Simulation summary

compound, space group, theory, remark, enthalpy of mixing ΔH_mix from the Fm-3m end members CmO and CdO [meV/atom]
CmCd3O4, Pm-3m, WC, doubtful: it includes the strain energy of another functional's geometry, -64.27